Calculated properties

compound & case & functional & remark & segregation energy from a substitutional site in bulk Ru (negative if bound) [eV] \\
\hline
W at the (11-22)[1-100] symmetric tilt grain boundary in hcp Ru & substituting on the most compressed Ru site, one solute atom per 0.95 nm² & r2SCAN meta-GGA & this method missed its lab check & -0.02 \\